Calculated properties

We ran r2SCAN+rVV10 on Cs6Pb2O5 [P-1] and found that its nearest neighbours (Pb–O) is 2.15 Å and its nearest neighbours (Cs–O) is 2.78 Å. When hexagonal SrRuGe3 [P6_3/mmc] is calculated with DFT (r2SCAN), the interband ε2 (0.5 eV) is 9.2, the interband ε2 (0.75 eV) is 8.5, the interband ε2 (1 eV) is 14, the interband ε2 (1.25 eV) is 14, the interband ε2 (1.5 eV) is 13 and the interband ε2 (2 eV) is 23. When hexagonal Ta2VB6 [P6/mmm] is calculated with DFT (r2SCAN), the mean Bader charge (Ta) is 1.56 e, the mean Bader charge (V) is 1.26 e and the mean Bader charge (B) is -0.73 e. We ran r2SCAN+U on weberite Na2MnCrF7 and found that its magnetisation is 0.16 T.